| crystal | space group | theory | static dielectric constant |
|---|---|---|---|
| trigonal LiBiSe$_{2}$ | P3m1, No. 156 | r²SCAN | 41.4 |
| NaZr2N3 | Immm | r²SCAN | 100.3 |